DFT results

1. Ga7P6As [R3m]: GGA-PBEsol (remark: doubtful) effective mass of electrons 0.30 m0
2. InGaS2, sheet: PW91 effective mass of electrons 0.24 m0
3. nordenskiöldine (CaB₂SnO₆): GGA-PBE effective mass of electrons 0.70 m0
4. CsSnClI2 [Pmmm], -1.5% uniaxial strain along [010]: LAK effective mass of electrons 0.87 m0
5. Sc3Ga2AlN6 [Cm]: r2SCAN+D3(BJ) effective mass of electrons 0.35 m0
6. monoclinic Tl₃AsSe₂S [Cm, monoclinic], (001) plane strained biaxially by +2.25%, remaining dimensions unchanged: GGA-PBEsol effective mass of electrons 0.30 m0
7. anatase-type ZrO₂: GGA-PBE effective mass of electrons 0.62 m0
8. trigonal ordered Mg₀.₂₅Cd₀.₂₅Zn₀.₅S [P3m1, trigonal]: GGA-PBEsol effective mass of electrons 0.18 m0